Computed values

amorphous In-Ga oxide (In:Ga = 3:1), In atom (bonded to 7 O; to 6 O without the defect; 3.76 Å from the defect) at an O vacancy (charge 0; the missing O was bonded to 2 In and 2 Ga; nearest metals Ga at 1.5 Å, Ga at 1.7 Å, In at 2.5 Å, In at 2.7 Å and In at 3.6 Å)
functional: DFT-r2SCAN
remark: not checked against measurements; a learned potential made the glass; with the core hole its sign may differ
In 1s binding energy shift without final-state effects, relative to the In average in the defect-free film: 0.35 eV
change in the atom's initial-state In 1s binding energy on introducing the defect: 0.03 eV

amorphous In-Ga-Zn oxide (In:Ga:Zn = 1:1:2), In atom (bonded to 5 O and 1 H; to 5 O without the defect; 1.97 Å from the defect) at interstitial H (charge -1; as H on metal; nearest metals Zn at 1.7 Å, In at 2.0 Å, In at 2.8 Å, Zn at 3.1 Å and Ga at 3.4 Å)
functional: DFT-r2SCAN
remark: not checked against measurements; a learned potential made the glass; usually not the lowest form at this charge; without the cell's charged background, about 0.2 eV higher per unit of positive charge; with the core hole its sign may differ
In 1s binding energy shift without final-state effects, relative to the In average in the defect-free film: -0.30 eV
change in the atom's initial-state In 1s binding energy on introducing the defect: -0.25 eV

amorphous In2O3, In atom (bonded to 5 O; 3.95 Å from the defect) at an O vacancy with one H 3.8 Å away (charge -1; as H on metal; the missing O was bonded to 3 In; the metals nearest to the vacant site are In at 1.8 Å, In at 1.9 Å, In at 2.2 Å, In at 3.5 Å and In at 3.5 Å)
functional: DFT-r2SCAN
remark: not checked against measurements; a learned potential made the glass; it may ionize in a larger cell; metals trap two of the electrons, and in HSE06 such forms are almost never as stable as charge +1; without the cell's charged background, about 0.2 eV higher per unit of positive charge; with the core hole its sign may differ
In 1s binding energy shift without final-state effects, relative to the In average in the defect-free film: 0.06 eV
change in the atom's initial-state In 1s binding energy on introducing the defect: -0.01 eV

a-InZnO (In:Zn = 1:2), In atom (with a share of the trapped electrons; neighbours O at 2.14, 2.22, 2.24 and 2.46 Å; nearest metal Zn at 2.69 Å; 2.37 Å from the defect) at an O vacancy (charge 0; the missing O was bonded to 1 In and 3 Zn; nearest metals Zn at 1.7 Å, In at 2.4 Å, Zn at 2.4 Å, Zn at 2.7 Å and Zn at 3.0 Å)
functional: DFT-r2SCAN
remark: not checked against measurements; a learned potential made the glass; with the core hole its sign may differ
In 1s binding energy shift without final-state effects, relative to the In average in the defect-free film: 0.51 eV
change in the atom's initial-state In 1s binding energy on introducing the defect: 0.23 eV

a-InGaO (In:Ga = 1:1), In atom (bonded to 6 O; 3.90 Å from the defect) at an O vacancy (charge +2; the missing O was bonded to 2 In and 1 Ga; nearest metals In at 2.3 Å, In at 2.4 Å, Ga at 3.3 Å, In at 3.4 Å and In at 3.6 Å)
functional: DFT-r2SCAN
remark: not checked against measurements; a learned potential made the glass; without the cell's charged background, about 0.2 eV higher per unit of positive charge; with the core hole its sign may differ
In 1s binding energy shift without final-state effects, relative to the In average in the defect-free film: 0.26 eV
change in the atom's initial-state In 1s binding energy on introducing the defect: 0.13 eV

amorphous indium gallium zinc oxide with an atomic ratio of In:Ga:Zn = 2:1:2, In atom (bonded to 5 O; to 4 O without the defect; 2.52 Å from the defect) at interstitial H (charge -1; as a hydroxyl; nearest metals Zn at 2.4 Å, In at 2.5 Å, Zn at 2.7 Å, In at 2.9 Å and In at 3.0 Å)
functional: DFT-r2SCAN
remark: not checked against measurements; a learned potential made the glass; it may ionize in a larger cell; metals trap two of the electrons, and in HSE06 such forms are almost never as stable as charge +1; without the cell's charged background, about 0.2 eV higher per unit of positive charge; with the core hole its sign may differ
In 1s binding energy shift without final-state effects, relative to the In average in the defect-free film: 0.02 eV
change in the atom's initial-state In 1s binding energy on introducing the defect: -0.12 eV

amorphous In-Ga-Zn oxide (In:Ga:Zn = 3:2:1), In atom (bonded to 4 O; 3.29 Å from the defect) at an O vacancy holding one H (charge +1; as H on metal; the missing O was bonded to 1 In, 2 Ga and 1 Zn; nearest metals Ga at 1.9 Å, In at 2.4 Å, Zn at 2.5 Å, Ga at 2.6 Å and Ga at 3.5 Å)
functional: DFT-r2SCAN
remark: not checked against measurements; a learned potential made the glass; without the cell's charged background, about 0.2 eV higher per unit of positive charge; with the core hole its sign may differ
In 1s binding energy shift without final-state effects, relative to the In average in the defect-free film: 0.44 eV
change in the atom's initial-state In 1s binding energy on introducing the defect: 0.01 eV

amorphous In-Zn oxide (In:Zn = 2:1), In atom (bonded to 6 O; 3.79 Å from the defect) at an O vacancy holding one H (charge +1; as H on metal; the missing O was bonded to 4 In; nearest metals In at 1.9 Å, In at 2.1 Å, In at 2.4 Å, In at 2.6 Å and In at 3.3 Å)
functional: DFT-r2SCAN
remark: not checked against measurements; a learned potential made the glass; without the cell's charged background, about 0.2 eV higher per unit of positive charge; with the core hole its sign may differ
In 1s binding energy shift without final-state effects, relative to the In average in the defect-free film: 0.06 eV
change in the atom's initial-state In 1s binding energy on introducing the defect: 0.04 eV

amorphous In-Ga-Zn oxide (In:Ga:Zn = 2:1:1), In atom (neighbours O at 2.14, 2.16, 2.16, 2.18 and 2.20 Å; H at 1.92 Å; nearest metal Zn at 2.86 Å; 1.92 Å from the defect) at an O vacancy holding one H (charge +1; as H on metal; the missing O was bonded to 3 In and 1 Zn; nearest metals In at 2.0 Å, Zn at 2.0 Å, In at 2.3 Å, In at 2.4 Å and Ga at 3.2 Å)
functional: DFT-r2SCAN
remark: not checked against measurements; a learned potential made the glass; without the cell's charged background, about 0.2 eV higher per unit of positive charge; with the core hole its sign may differ
In 1s binding energy shift without final-state effects, relative to the In average in the defect-free film: -0.11 eV
change in the atom's initial-state In 1s binding energy on introducing the defect: 0.52 eV

amorphous indium gallium zinc oxide with an atomic ratio of In:Ga:Zn = 1:4:1, In atom (bonded to 6 O; 3.24 Å from the defect) at interstitial H (charge -1; as H on metal; nearest metals Ga at 1.5 Å, Ga at 2.6 Å, Ga at 2.6 Å, In at 2.9 Å and Zn at 3.2 Å)
functional: DFT-r2SCAN
remark: not checked against measurements; a learned potential made the glass; usually not the lowest form at this charge; includes a lasting rearrangement of the glass; without the cell's charged background, about 0.2 eV higher per unit of positive charge; with the core hole its sign may differ
In 1s binding energy shift without final-state effects, relative to the In average in the defect-free film: -0.23 eV
change in the atom's initial-state In 1s binding energy on introducing the defect: 0.03 eV

amorphous In-Ga-Zn oxide (In:Ga:Zn = 5:1:6), In atom (bonded to 5 O; to 6 O without the defect; 3.36 Å from the defect) at interstitial H (charge -1; as a hydroxyl; nearest metals Ga at 2.4 Å, In at 2.5 Å, Ga at 2.5 Å, Zn at 2.6 Å and Zn at 2.6 Å)
functional: DFT-r2SCAN
remark: not checked against measurements; a learned potential made the glass; it may ionize in a larger cell; metals trap two of the electrons, and in HSE06 such forms are almost never as stable as charge +1; includes a lasting rearrangement of the glass; without the cell's charged background, about 0.2 eV higher per unit of positive charge; with the core hole its sign may differ
In 1s binding energy shift without final-state effects, relative to the In average in the defect-free film: -0.12 eV
change in the atom's initial-state In 1s binding energy on introducing the defect: -0.27 eV

a-InGaO (In:Ga = 2:1), In atom (bonded to 5 O and 1 H; to 6 O without the defect; 1.97 Å from the defect) at an O vacancy holding two H (charge +2; as one H on metal and a hydroxyl; the missing O was bonded to 4 In; nearest metals In at 2.1 Å, In at 2.2 Å, In at 2.5 Å, In at 2.6 Å and Ga at 3.6 Å)
functional: DFT-r2SCAN
remark: not checked against measurements; a learned potential made the glass; without the cell's charged background, about 0.2 eV higher per unit of positive charge; with the core hole its sign may differ
In 1s binding energy shift without final-state effects, relative to the In average in the defect-free film: 0.37 eV
change in the atom's initial-state In 1s binding energy on introducing the defect: 0.30 eV